{"compound": "fluorite-type PtSn2", "system": "-0.75% biaxial strain in the (111) plane", "method": "optB88-vdW", "density of states within about 0.2 eV of the Fermi level [states/eV per atom]": 0.374, "mean Fermi velocity [10⁵ m/s]": 8.764, "energy relative to the unstrained cell [meV/atom]": 1.101, "mean in-plane stress, positive in tension [GPa]": -0.942}
{"compound": "tetragonal CuTlSeS", "space_group": "P-4, No. 81", "method": "DFT-PBEsol", "volume [Å³/atom]": 23.4}
{"compound": "tetragonal GeSe2", "space_group": "I-42d, No. 122", "system": "+2.4% biaxial strain in the (001) plane", "method": "LAK", "hole mass (harmonic mean over directions) [m_e]": 0.570, "energy relative to the unstrained cell [meV/atom]": 1.781, "mean in-plane stress, positive in tension [GPa]": 0.439}
{"compound": "orthorhombic LiLa2O3H", "space_group": "Immm, No. 71", "system": "+4.5% shear strain between [100] and [010]", "method": "DFT-HSE06", "electron effective mass [m_e]": 0.58}
{"compound": "AlAg3", "space_group": "Pm-3m", "method": "DFT (LDA)", "volume [Å³/atom]": 15.7}
{"compound": "tetragonal CsAuBr2I", "space_group": "I4/mmm, No. 139", "method": "PET-OMAD-S (machine-learned potential)", "bulk modulus [GPa]": 13}
{"compound": "orthorhombic C4H6I2N2Zn", "space_group": "Cmcm, No. 63", "system": "at 2 GPa", "method": "DFT (LDA)", "remark": "doubtful", "electron effective mass [m_e]": 2.23}
{"compound": "Ba2RuFeSe6", "space_group": "Fm-3m", "method": "DFT-PBEsol", "magnetic moment [μB/atom]": 0.57}
{"compound": "CaIn2O4", "space_group": "I4/mmm", "method": "rev-vdW-DF2", "remark": "without LO-TO splitting", "highest zone-center phonon [cm-1]": 676}
{"compound": "Ag2InBi3", "space_group": "Amm2", "system": "+0.5% biaxial strain in the (001) plane", "method": "MGGAC", "computed band gap [eV]": 0.00}
{"compound": "α-Bi2SeO5", "space_group": "Aem2", "experiment": "formation enthalpy -959.49 kJ/mol (298.15 K, solution reaction calorimetry)", "method": "DFT-PBEsol", "remark": "doubtful: it includes the strain energy of another functional's geometry", "formation energy [eV/atom]": -0.97}
{"compound": "trigonal BaRuCoO6", "space_group": "P-31m, No. 162", "method": "DFT-r2SCAN", "computed band gap [eV]": 0.00}